Computed values

[r²SCAN] interstitial O near the interface of SiO2 on Si(001) (model 2), 0.1 Å into the Si from interface 1, bonded to 2 Si at charge 0 (remark: one site in one model; shallow levels aren't counted): stable charge across the gap of Si = 0.00 e
[TASK] an O vacancy near the interface of HfO2/SiO2 on Si(001), 0.8 Å into the amorphous SiO2 from interface 3, the second interface of SiO2 with HfO2, at a site bonded to 2 Hf + 1 Si (remark: one site in one model; shallow levels aren't counted; the defect moves or rebonds away from this site): stable charge across the gap of Si = 0.00 e